[r²SCAN] La4MgOS6 (space group P63mc), under uniaxial strain of +3% in the [0001] direction, other dimensions fixed (remark: doubtful): mean electron effective mass = 2.70 m_e
[DFT-LDA] LuInN2 (space group P3m1): mean electron effective mass = 0.15 m_e
[r²SCAN] ScInO3 (space group R3c): mean electron effective mass = 0.41 m_e
[GGA-PBE] SiWO5 (space group Pm), +1% biaxial strain in the (001) plane (remark: doubtful): mean electron effective mass = 1.97 m_e
[GGA-PBEsol] SiO2 (space group C2/c): mean electron effective mass = 1.04 m_e; vs experiment: SiO2 (amorphous): electron mass = 0.5 m_e (film, tunnelling effective mass, thermally grown thin oxide, Fowler-Nordheim tunnelling)
[rVV10] Sc2Ge2Te5 (space group P-3m1): mean electron effective mass = 0.49 m_e
[DFT-LDA] bronze-phase titanium dioxide, +3% (001) biaxial strain (remark: doubtful): mean electron effective mass = 2.78 m_e; vs experiment: unstrained TiO2 (anatase, I41/amd): electron mass = 1 m_e (approximate)
[LDA (VWN)] ordered Sc0.75Ga0.25N (space group R-3m): mean electron effective mass = 0.33 m_e
[r²SCAN] CdP2 (cadmium diphosphide) (space group I4122), [110]–[001] shear strain: +1.5%: mean electron effective mass = 0.31 m_e
[PBE+D3(BJ)] CaCdPI (space group Pmm2), at 1 GPa: mean electron effective mass = 0.24 m_e
[GLLB-SC] ZrGeO4 (zirconium germanate) (space group P-4m2): mean electron effective mass = 0.33 m_e
[BLYP] In2Ga3AlN6 (space group Cm), -0.75% (100) biaxial strain: mean electron effective mass = 0.13 m_e